Calculations on self-trapped holes (a peroxide at charge +2) in amorphous In-Ga-Zn oxide (In:Ga:Zn = 2:1:1) with DD-PBE0 (remark: a learned potential made the glass; not checked against measurements, and a related check on crystals missed) yield a standard deviation of the transition level ε(+2/0) over sites at the valence band maximum of 0.16 eV and a site-to-site spread (1σ) in the +2/0 transition level above E$_v$ for sites at the top of the valence band of 0.11 eV. Calculations on a peroxide defect formed by hole self-trapping (charge state +2) in low-density a-InGaZnO$_4$ (5.24 g/cm³) with DD-PBE0 (remark: a learned potential made the glass; not checked against measurements, and a related check on crystals missed) yield a standard deviation of the transition level ε(+2/0) over sites at the valence band maximum of 0.21 eV and a site-to-site spread (1σ) in the +2/0 transition level above E$_v$ for sites at the top of the valence band of 0.17 eV.